{"formula": "CdTe2", "sg": "#205", "xc": "r2SCANh", "volume [Å³/atom]": 31.3}
{"formula": "RePt3", "sg": "R-3m", "xc": "DFT (r2SCAN)", "density [g/cm³]": 21.21, "energy above competing phases [meV/atom]": 61, "cohesive energy [eV/atom]": 6.23, "states at Fermi level [per eV per atom]": 1.06}